Within r²SCAN + transition-state theory with r²SCAN vibrations, Mo<sub>3</sub>Al (Pm-3n, No. 223) (Mo-rich by 0.2 at.%) (remark: this method missed its lab check on diffusion in compounds; a lower path may exist) is found to have an E<sub>a</sub> of the net-transport (non-tracer) diffusivity of Mo at 300 °C of 5.12 eV, a base-10 logarithm of the net-transport diffusion coefficient of molybdenum, as distinct from its tracer value, in cm²/s at 100 °C of -69.1, a base-10 logarithm of the net-transport diffusion coefficient of molybdenum, as distinct from its tracer value, in cm²/s at 300 °C of -45.0, a base-10 logarithm of the net-transport diffusion coefficient of molybdenum, as distinct from its tracer value, in cm²/s at 400 °C of -38.3, an Arrhenius prefactor of the net-transport (non-tracer) diffusivity of Mo of 1 cm²/s and a ΔV* for Mo diffusion (net transport, not tracer) of 0.73 atomic volumes.

Within r²SCAN + transition-state theory with r²SCAN vibrations, Mo<sub>3</sub>Si (trimolybdenum silicide) (Pm-3n, No. 223) (no deviation from stoichiometry) (remark: this method missed its lab check on diffusion in compounds; a lower path may exist) is found to have an E<sub>a</sub> of the net-transport (non-tracer) diffusivity of Mo at 300 °C of 3.44 eV, a base-10 logarithm of the net-transport diffusion coefficient of molybdenum, as distinct from its tracer value, in cm²/s at 100 °C of -48.2, a base-10 logarithm of the net-transport diffusion coefficient of molybdenum, as distinct from its tracer value, in cm²/s at 300 °C of -32.0, a base-10 logarithm of the net-transport diffusion coefficient of molybdenum, as distinct from its tracer value, in cm²/s at 400 °C of -27.5, an Arrhenius prefactor of the net-transport (non-tracer) diffusivity of Mo of 0.02 cm²/s and a ΔV* for Mo diffusion (net transport, not tracer) of 0.61 atomic volumes.

Within r²SCAN + transition-state theory with r²SCAN vibrations, Al<sub>8</sub>Mo<sub>3</sub> (C2/m, No. 12) (at stoichiometry, unit cell with monoclinic angle β = 101°) (remark: this method missed its lab check on diffusion in compounds; a lower path may exist) is found to have an activation energy for net-transport (not tracer) diffusion of Mo along the a axis at 300 °C of 5.28 eV, a log₁₀ of the a-axis Mo diffusivity for net mass transport (not the tracer diffusivity) in cm²/s at 100 °C of -70.4, a log₁₀ of the a-axis Mo diffusivity for net mass transport (not the tracer diffusivity) in cm²/s at 300 °C of -45.5, a log₁₀ of the a-axis Mo diffusivity for net mass transport (not the tracer diffusivity) in cm²/s at 400 °C of -38.6, a pre-exponential term D<sub>0</sub> of Mo diffusion along [100] (net transport, not tracer) of 8 cm²/s and an activation volume for net-transport (non-tracer) diffusion of Mo along the a axis of 1.48 atomic volumes.

Within r²SCAN + transition-state theory with r²SCAN vibrations, Mo<sub>5</sub>Si<sub>3</sub> (pentamolybdenum trisilicide) (I4/mcm, No. 140) (no deviation from stoichiometry) (remark: this method missed its lab check on diffusion in compounds; a lower path may exist) is found to have an E<sub>a</sub>(Mo, ⊥ c, 300 °C) for net transport, non-tracer of 5.66 eV, a common logarithm of the basal-plane net-transport diffusivity (not the tracer value) of molybdenum in cm²/s at 100 °C of -75.6, a common logarithm of the basal-plane net-transport diffusivity (not the tracer value) of molybdenum in cm²/s at 300 °C of -48.9, a common logarithm of the basal-plane net-transport diffusivity (not the tracer value) of molybdenum in cm²/s at 400 °C of -41.5, a D<sub>0</sub> of Mo for net transport (not tracer), ⟂ c of 8 cm²/s and a ΔV* for Mo diffusion ⊥ c (net transport, not tracer) of 1.26 atomic volumes.

Al<sub>5</sub>Mo (R-3c, No. 167) (Al-rich by 0.2 at.%) was studied in r²SCAN + transition-state theory with r²SCAN vibrations (remark: this method missed its lab check on diffusion in compounds; uses lower magnetic states in which it wasn't relaxed; a lower path may exist), where its E<sub>a</sub>(Mo, ⊥ c, 300 °C) for net transport, non-tracer equals 4.25 eV, its common logarithm of the basal-plane net-transport diffusivity (not the tracer value) of molybdenum in cm²/s at 100 °C equals -60.3, its common logarithm of the basal-plane net-transport diffusivity (not the tracer value) of molybdenum in cm²/s at 300 °C equals -40.2, its common logarithm of the basal-plane net-transport diffusivity (not the tracer value) of molybdenum in cm²/s at 400 °C equals -34.7, its D<sub>0</sub> of Mo for net transport (not tracer), ⟂ c equals 0.001 cm²/s and its ΔV* for Mo diffusion ⊥ c (net transport, not tracer) equals 1.15 atomic volumes.